DFT results

Crystal & Symmetry & System & Method & Remark & net spin magnetic moment per cell [μ_B] & Maximum atom-resolved spin moment [μ_B] \\
\hline
Magnéli phase Ti6O11 & - & F_O (site 1 of 11), 1 of 22 replaced & HISS & - & 5 & 0.711 \\
orthorhombic CrSbSe3 & Pnma & Zn_Cr, 1 of 8 replaced & mBEEF & - & 20.01 & 3.209 \\
trigonal cesium scandium manganese bromide CsScMnBr6 & P312 & Cl_Br, 16.7% Cl-doped & rSCAN & - & 5 & 4.486 \\
trigonal U2SbN2 & P-3m1 & S_Sb, 1 of 6 replaced & DFT-HSE06 & - & 19.44 & 1.409 \\
indium sulfide InS & - & Ge_In in a sheet, 1 of 18 replaced & DFT-r2SCAN & doubtful & 0.500 & 0.074 \\
hexagonal LaBr3 & - & Se_Br, 1 of 18 replaced & DFT-r2SCAN & - & 1 & 0.623 \\
tetragonal nickel niobium oxide NiNbO4 & I41md & neutral V_O (next to 1 Nb and 2 Ni), periodic cell with 36 atoms & DFT-PBEsol & doubtful: the moment doesn't fit the electron count, so bands are partly filled on this k-mesh & 7.396 & 1.139 \\
brownmillerite Ca2Al2O5 & - & Pd_Ca, 25% Pd-doped & DFT (LDA) & - & 1.944 & 1.081 \\
cubic silver niobium sulfide Ag3NbS4 & P-43m & Cd_Ag, 1 of 12 replaced & DFT-PBEsol & doubtful: the moment doesn't fit the electron count, so bands are partly filled on this k-mesh & 0.502 & 0.127 \\
rhombohedral perovskite BiAlO3 & - & Pt_Al, 1 of 8 replaced & DFT-PBEsol & - & 1 & 0.527 \\
orthorhombic gallium aluminum phosphide Ga2Al5P7 & Imm2 & Ni_Ga, 1 of 4 replaced & DFT-PBEsol & doubtful: the moment doesn't fit the electron count, so bands are partly filled on this k-mesh & 0.778 & 0.305 \\
tetragonal silver aluminum telluride AgAlTe2 & I-42d & Mo_Ag, 1 of 8 replaced & TM & - & 5 & 3.363 \\